VASP (PBEsol) gives a crystal of GaSb with zinc doping of 10^19.35 per cm³, thermally annealed at 450 °C following 625 °C growth at anion share 0.72 under hydrogen at 10^−2 bar a log10 p (cm^-3) of 19.47, an acceptor binding energy of 0.0105 eV, a log10 of the compensating charge concentration in cm⁻³ of 14.12 and a supersaturation of the dopant of -0.706 eV.